First-principles data

ZrTiSe3Te in Pm, monoclinic by optB86b-vdW (remark: doubtful: it includes the strain energy of another functional's geometry) -> E_f -1.1 eV/atom
KNaTaNbO6 in Pmm2, orthorhombic by r2SCAN meta-GGA (remark: doubtful: it includes the strain energy of another functional's geometry) -> E_f -2.9 eV/atom